Computed values

When RuO(CH2CHCH2)(a) → Ru(CH2CHCH2)(a) + O(a) on the Ru(0001) facet is calculated with RPBE//rev-vdW-DF2 (remark: this method puts whole depositions too far uphill), the reaction energy (each species adsorbed separately) is -0.63 eV.

We ran r2SCAN+rVV10//rev-vdW-DF2 on the reaction CH3C(O)2CHC(C)O* → CH3C(O)2CC(C)O* + H* on Mo(110) (remark: not checked against measurements) and found that its reaction energy (each species adsorbed separately) is 0.23 eV.